First-principles data

| Compound | Space group | measured | Functional | Calculated band gap [eV] |
|---|---|---|---|---|
| CsUPo2 | P63/mmc | - | HSE06 | 1.24 |
| monoclinic CsAg2F7 | C2/c, monoclinic | - | HSE06 | 3.04 |
| triclinic Zn4Al3 | P-1, triclinic | - | r2SCAN | 0.00 |
| trigonal Sr3Pd4Sn2As2 | P-3m1, trigonal | - | r2SCAN | 0.00 |
| C12H17NO4S | P21 | - | HSE06 | 5.21 |
| monoclinic SbNH3F6 | C2/c, monoclinic | - | HSE06 | 7.48 |
| orthorhombic TiIr2Al3 | Pmc2_1, orthorhombic | - | r2SCAN | 0.00 |
| spinel Y2MgS4 | - | Y2MgS4 (phase not stated): band gap = 2.38 eV (monoclinic) | HSE06 | 2.78 |